Simulation summary

[r²SCAN] O6PbSn2Zn (R3, No. 146): density = 7.968 g/cm³, mean distance to the nearest neighbour = 2.101 Å, lattice constant a = 5.539 Å, lattice constant c = 14.26 Å, mean distance from the Pb site to its 3 nearest neighbours = 2.410 Å